Calculated properties

We ran r2SCAN+rVV10 on a cubic-derived (Fm-3m) HfO₂ (111) film with 5 layers of metal ions and vacuum on both sides (2 substitutional (NH)_O per 44 Å² of each surface) (remark: not checked against measurements; the film left that phase as it relaxed, and what it became depends on the search; the bare film was held to its symmetry) and found that its E_sub per O replaced by NH (referenced to the clean slab, NH₃ consumed, H₂O formed, negative if favored) is 0.809 eV.

When Ru(acac)2(CO)2 adsorbed on Al-terminated RuAl(100) precovered with 4.3 C2H5 per nm² (1.61 nm² cell, acac: acetylacetonate) is calculated with r2SCAN+rVV10//rev-vdW-DF2 (remark: the same calculation in rev-vdW-DF2 missed its lab check on clean surfaces; it binds differently on the clean surface), the shift in adsorption energy vs. the clean surface (positive if weaker) is 2.70 eV.

We ran r2SCAN on a substitutional B impurity at the As site in zinc-blende gallium monoarsenide (F4̄3m, #216) (charge -2, Td symmetry, local vibrational mode: the only one, 3-fold degenerate) and found that its harmonic vibrational frequency is 588 1/cm, its vibrational wavenumber in the harmonic approximation using a cell with 64 sites and a single k point is 585 1/cm and its harmonic vibrational frequency with the defect's ¹¹B replaced by ¹⁰B is 614 1/cm.

We ran HSE06 on r2SCAN geometries on an H atom (neighbours Zn at 1.67 Å (which has 3 O), In at 1.94 Å (5 O); nearest O at 2.49 and 2.62 Å; H at 2.30 Å) at an O vacancy holding two H (charge 0; as two H on metals; the missing O was bonded to 3 In and 1 Zn; nearest metals In at 2.1 Å, In at 2.1 Å, Zn at 2.3 Å, In at 2.5 Å and Zn at 2.9 Å) in non-crystalline In–Ga–Zn oxide with [In]:[Ga]:[Zn] = 3:1:1 (remark: such values missed their lab check, which had only other elements; a learned potential made the glass) and found that its ²H quadrupole coupling constant C_Q is 0.071 MHz and its quadrupolar asymmetry is 0.14.